DFT results

Hf₈C₅ (hafnium carbide) (R3̄m, #166) | PET-OMat-S (machine-learned potential) | B_0 174 GPa
BaCuO3 (P63/mmc) | SevenNet-0 (machine-learned potential) | B_0 79 GPa